Computed values

Na2CuFe3O8 in P2, monoclinic by r²SCAN -> heat of formation -1.44 eV/atom